First-principles data

[PET-OMat-S (machine-learned potential)] Hf₃MoC₄ (Pmmm, orthorhombic): formation enthalpy = -0.74 eV per atom
[PET-MAD-S 1.6 (machine-learned potential)] Na₂KAt₃ (P3̄m1, trigonal): formation enthalpy = -1.43 eV per atom
[DFT (r2SCAN)] CuNb₂Sb₃ (P4̄m2, tetragonal): formation enthalpy = -0.22 eV per atom
[optB88-vdW] TaRh2Ru (P4/mmm): formation enthalpy = -0.47 eV per atom